With MACE-MPA-0 (machine-learned potential), we obtain for the (100) surface of Zr2PdZn2 [P4/mbm] (10.0 Å film) a specific surface energy of 1.4 J m⁻².

With DFT (PBEsol), we obtain for PbRuTeO6(11-20) surface [No. 149] (5.3 Å film) a specific surface energy of 0.4 J m⁻².

With WC, we obtain for Ba2NiGe(11-20) surface [No. 160] (8.5 Å film) (remark: doubtful: it includes the strain energy of another functional's geometry) a specific surface energy of 0.7 J m⁻².

With MACE-MPA-0 (machine-learned potential), we obtain for IrRhCoNi(11-20) surface [No. 160] (6.6 Å film) a specific surface energy of 2.4 J m⁻².

Calculations on the (001) surface of YbB12 [Fm-3m] (7.5 Å film) with hybrid DFT (HSE06) (remark: doubtful: it includes the strain energy of another functional's geometry) yield a specific surface energy of 4.1 J m⁻².

With PET-OMat-S (machine-learned potential), we obtain for the (100) surface of TbIr2Si2 [I4/mmm] (6.1 Å film) a specific surface energy of 2.0 J m⁻².

With SOGGA, we obtain for the (10-10) surface of Zr6CN2 [P-31m] (4.9 Å film) (remark: doubtful: it includes the strain energy of another functional's geometry) a specific surface energy of 2.1 J m⁻².

With hybrid DFT (HSE06), we obtain for the (010) surface of AuZn5 [P21/m] (16.0 Å film) (remark: doubtful: it includes the strain energy of another functional's geometry) a specific surface energy of 0.9 J m⁻².

Calculations on HfCoNiGa(110) surface [No. 216] (6.3 Å film) with DFT (PBEsol) yield a specific surface energy of 1.9 J m⁻².

Calculations on Sr3SeTe2(001) surface [No. 71] (13.8 Å film) with hybrid DFT (HSE06) yield a specific surface energy of 0.6 J m⁻².

With DFT (LDA), we obtain for Fe5As(010) surface [No. 65] (17.8 Å film) (remark: doubtful: it includes the strain energy of another functional's geometry) a specific surface energy of 3.6 J m⁻².

With DFT (PBEsol), we obtain for the (0001) surface of Nb4W3 [R-3m] (13.0 Å film) a specific surface energy of 3.4 J m⁻².

Calculations on MgNi2In4(10-11) surface [No. 166] (7.4 Å film) with DFT (LDA) (remark: doubtful: it includes the strain energy of another functional's geometry) yield a specific surface energy of 1.0 J m⁻².

Calculations on Y2ScN3(11-20) surface [No. 164] (8.4 Å film) with DFT (r2SCAN) yield a specific surface energy of 2.5 J m⁻².

With hybrid DFT (HSE06), we obtain for CoNbGe2(100) surface [No. 129] (9.2 Å film) (remark: doubtful: it includes the strain energy of another functional's geometry) a specific surface energy of 2.1 J m⁻².

Calculations on Mg6PtAg2(10-10) surface [No. 164] (16.2 Å film) with DFT (r2SCAN) (remark: doubtful: the cells may differ in a second way, such as a distortion that only some of them made, so their differences needn't come from the stated change) yield a specific surface energy of 1.0 J m⁻².

Calculations on the (110) surface of Ba2PoMnO6 [Fm-3m] (11.6 Å film) with hybrid DFT (HSE06) (remark: not the ground state; doubtful: it includes the strain energy of another functional's geometry) yield a specific surface energy of 1.0 J m⁻².

With hybrid DFT (HSE06), we obtain for Pd8AuSn6(10-11) surface [No. 148] (12.4 Å film) (remark: doubtful: it includes the strain energy of another functional's geometry) a specific surface energy of 1.1 J m⁻².

With DFT (r2SCAN), we obtain for ordered Hf0.5Ti1.5Pd(110) surface [No. 99] (8.8 Å film) a specific surface energy of 2.0 J m⁻².

With HSE12s, we obtain for Ca2Ni3CuSi2(11-20) surface [No. 156] (4.0 Å film) (remark: doubtful: it includes the strain energy of another functional's geometry) a specific surface energy of 1.3 J m⁻².

With EAM (force field), we obtain for Co2NiAg(110) surface [No. 99] (5.5 Å film) a specific surface energy of 1.5 J m⁻².

Calculations on hexagonal Ni3In(0001) surface (10.4 Å film) with optB88-vdW (remark: doubtful: it includes the strain energy of another functional's geometry) yield a specific surface energy of 1.7 J m⁻².

Calculations on the (101) surface of Mg3IrAu2 [P4/mmm] (15.0 Å film) with DFT (r2SCAN) yield a specific surface energy of 1.5 J m⁻².

With hybrid DFT (HSE06), we obtain for the (100) surface of CuO (copper monoxide) [No. 87] (6.8 Å film) (remark: doubtful: it includes the strain energy of another functional's geometry) a specific surface energy of 0.3 J m⁻².